{"formula": "gas-phase oxidative addition Cu(hfac) + CH3OH → CuH(CH3O)(hfac)", "case": "hfac: hexafluoroacetylacetonate", "xc": "transition-state theory with Eckart tunneling on PW6B95-D3(BJ)//ωB97X-D3(BJ)", "remark": "the same calculation in ωB97M-V missed its lab check on rates; in ωB97M-V at 300 °C it's limited by the product's own Gibbs energy, so only an upper bound; a species has a lower, rearranged form; may be far slower at low pressure", "base-10 logarithm of the limiting high-pressure rate constant k_∞ in cm³ molecule⁻¹ s⁻¹ at 100 °C": -32.4, "base-10 logarithm of the limiting high-pressure rate constant k_∞ in cm³ molecule⁻¹ s⁻¹ at 200 °C": -28.7, "base-10 logarithm of the limiting high-pressure rate constant k_∞ in cm³ molecule⁻¹ s⁻¹ at 300 °C": -26.2, "base-10 logarithm of the limiting high-pressure rate constant k_∞ in cm³ molecule⁻¹ s⁻¹ at 400 °C": -24.5}
{"formula": "gas-phase abstraction by H from Al(CH3CH(CH3)O)(CH3)2, giving Al(CH3CH(CH2)O)(CH3)2 + H2", "xc": "transition-state theory with Eckart tunneling on PBE0-D3(BJ)//ωB97X-D3(BJ)", "base-10 logarithm of the limiting high-pressure rate constant k_∞ in cm³ molecule⁻¹ s⁻¹ at 100 °C": -14.9, "base-10 logarithm of the limiting high-pressure rate constant k_∞ in cm³ molecule⁻¹ s⁻¹ at 200 °C": -14.2, "base-10 logarithm of the limiting high-pressure rate constant k_∞ in cm³ molecule⁻¹ s⁻¹ at 300 °C": -13.7, "base-10 logarithm of the limiting high-pressure rate constant k_∞ in cm³ molecule⁻¹ s⁻¹ at 400 °C": -13.3}
{"formula": "SnH3Cl + SiH4 → SnH4 + SiH3Cl (gas-phase ligand exchange)", "xc": "transition-state theory with Eckart tunneling on PBE0-D3(BJ)//ωB97X-D3(BJ)", "remark": "not checked against measurements", "base-10 logarithm of the limiting high-pressure rate constant k_∞ in cm³ molecule⁻¹ s⁻¹ at 100 °C": -32.6, "base-10 logarithm of the limiting high-pressure rate constant k_∞ in cm³ molecule⁻¹ s⁻¹ at 200 °C": -28.3, "base-10 logarithm of the limiting high-pressure rate constant k_∞ in cm³ molecule⁻¹ s⁻¹ at 300 °C": -25.4, "base-10 logarithm of the limiting high-pressure rate constant k_∞ in cm³ molecule⁻¹ s⁻¹ at 400 °C": -23.4}
{"formula": "gas-phase reaction Hf(MeCp)2(CH3)2 + Si(OH)(CH3)(OSiH3)2 → Hf(OSi(CH3)(OSiH3)2)(MeCp)2(CH3) + CH4", "case": "second reactant: a molecular model of a silanol beside a methyl; surface modeled: a low-k organosilicate", "xc": "transition-state theory with Eckart tunneling on PW6B95-D3(BJ)//ωB97X-D3(BJ)", "remark": "not checked against measurements; overstated, as the saddle lies below the reactants", "base-10 logarithm of the limiting high-pressure rate constant k_∞ in cm³ molecule⁻¹ s⁻¹ at 100 °C": -17.1, "base-10 logarithm of the limiting high-pressure rate constant k_∞ in cm³ molecule⁻¹ s⁻¹ at 200 °C": -17.4, "base-10 logarithm of the limiting high-pressure rate constant k_∞ in cm³ molecule⁻¹ s⁻¹ at 300 °C": -17.6, "base-10 logarithm of the limiting high-pressure rate constant k_∞ in cm³ molecule⁻¹ s⁻¹ at 400 °C": -17.7}